Calculated properties

At the r²SCAN+rVV10 level, Li₃BaSb₂ (space group C2/m) shows an EFG V_zz (Ba) of 2.12 ×10²¹ V/m², an asymmetry parameter η of the Ba EFG tensor of 0.67, a magnitude of C_Q(Ba) of 12.1 MHz and a Ba NQR frequency ν_NQR (highest line) of 6.49 MHz. According to r²SCAN+rVV10, RbKVSe₂S (space group C2/m) has an EFG V_zz (Rb) of 1.77 ×10²¹ V/m², an asymmetry parameter η of the Rb EFG tensor of 0.02, a magnitude of C_Q(Rb) of 5.70 MHz, a Rb NQR frequency ν_NQR (highest line) of 2.85 MHz, an EFG V_zz (K) of -0.66 ×10²¹ V/m² and an asymmetry parameter η of the K EFG tensor of 0.88. According to r²SCAN+rVV10, Rb₂Hg₂Te₂S (space group C2/m) has an EFG V_zz (S) of 19.3 ×10²¹ V/m², an asymmetry parameter η of the S EFG tensor of 0.06, a magnitude of C_Q(S) of 32.3 MHz and a S NQR frequency ν_NQR (highest line) of 16.2 MHz. According to r2SCAN meta-GGA, La₈Ir₅Ag (space group I4̄) has an EFG V_zz (Ag) of -8.62 ×10²¹ V/m² and an asymmetry parameter η of the Ag EFG tensor of 0.00. At the r²SCAN+U level, KPuV₂O₈ (space group C2/m) shows an EFG V_zz (K) of -1.53 ×10²¹ V/m², an asymmetry parameter η of the K EFG tensor of 0.58, a magnitude of C_Q(K) of 2.23 MHz, a K NQR frequency ν_NQR (highest line) of 1.18 MHz, an EFG V_zz (V) of -2.98 ×10²¹ V/m² and an asymmetry parameter η of the V EFG tensor of 0.80. At the r²SCAN+rVV10 level, Na₄PbSi₂Se₆ (space group C2) shows an EFG V_zz (Pb) of -1.33 ×10²¹ V/m², an asymmetry parameter η of the Pb EFG tensor of 0.75, an EFG V_zz (Si) of -3.20 ×10²¹ V/m² and an asymmetry parameter η of the Si EFG tensor of 0.10. At the r2SCAN meta-GGA level, YSc₂Zn (space group Immm) shows an EFG V_zz (Y) of 4.87 ×10²¹ V/m², an asymmetry parameter η of the Y EFG tensor of 0.69, an EFG V_zz (Sc) of 3.26 ×10²¹ V/m², an asymmetry parameter η of the Sc EFG tensor of 0.14, a magnitude of C_Q(Sc) of 17.4 MHz and a Sc NQR frequency ν_NQR (highest line) of 3.71 MHz. At the r²SCAN+rVV10 level, Au2TeS (space group Cm) shows an EFG V_zz (Te) of -30.1 ×10²¹ V/m², an asymmetry parameter η of the Te EFG tensor of 0.02, an EFG V_zz (S) of -4.32 ×10²¹ V/m², an asymmetry parameter η of the S EFG tensor of 0.12, a magnitude of C_Q(S) of 7.25 MHz and a S NQR frequency ν_NQR (highest line) of 3.63 MHz.